DFT results

TaPt2SSe5 [P3m1] was studied in rVV10, where its elastic stiffness coefficient c33 equals 37.54 GPa, its elastic stiffness coefficient c44 equals 16.98 GPa and its Poisson's ratio from the Hill-averaged bulk and shear moduli equals 0.263. Pt2ZnGe2 [P-3m1] (at 8 GPa) was studied in HSE06 hybrid DFT, where its elastic stiffness coefficient c33 equals 310.1 GPa, its elastic stiffness coefficient c44 equals 47.30 GPa, its Poisson's ratio from the Hill-averaged bulk and shear moduli equals 0.396, its longitudinal sound velocity v_l (polycrystalline) equals 4.329 km/s, its shear sound speed (polycrystalline) equals 1.794 km/s and its Debye temperature Θ_D from the average sound velocity equals 240.0 K. rhombohedral BiScMg2O6 [R3, No. 146] was studied in DFT (PBEsol), where its elastic stiffness coefficient c33 equals 226.0 GPa, its elastic stiffness coefficient c44 equals 83.21 GPa, its Poisson's ratio from the Hill-averaged bulk and shear moduli equals 0.271, its longitudinal sound velocity v_l (polycrystalline) equals 6.638 km/s, its shear sound speed (polycrystalline) equals 3.721 km/s and its Debye temperature Θ_D from the average sound velocity equals 545.7 K. Within r2SCAN meta-GGA, Hf4MoIr3 [I4/mmm] is found to have an elastic stiffness coefficient c33 of 381.5 GPa, an elastic stiffness coefficient c44 of 83.06 GPa, a Poisson's ratio from the Hill-averaged bulk and shear moduli of 0.309, a longitudinal sound velocity v_l (polycrystalline) of 4.513 km/s, a shear sound speed (polycrystalline) of 2.374 km/s and a Debye temperature Θ_D from the average sound velocity of 304.9 K.